{"formula": "orthorhombic Ir1 Mo2 Ni1", "sg": "No. 47", "xc": "r2SCAN", "transverse wave speed cT in a polycrystalline solid [km s⁻¹]": 3.248, "Debye temperature from elastic constants [K]": 448.3}
{"formula": "rhombohedral Ac1 Cs1 Se1 Te1", "sg": "No. 160", "case": "-0.5% strain applied along the [11-20] axis", "xc": "r2SCAN", "energy difference ΔE with respect to the unstrained lattice [meV per atom]": 0.130, "applied uniaxial stress (σ > 0 for tension) [GPa]": -0.195}
{"formula": "trigonal C3 Si1", "sg": "No. 157", "xc": "PBEsol", "polycrystalline longitudinal sound velocity [km s⁻¹]": 13.88, "transverse wave speed cT in a polycrystalline solid [km s⁻¹]": 8.845, "Debye temperature from elastic constants [K]": 1449}
{"formula": "tetragonal Al4 Ba1 Rh1 Si2", "sg": "No. 123", "xc": "rev-vdW-DF2", "density of states N(E) averaged over approximately EF ± 0.2 eV [states/eV per atom]": 0.248}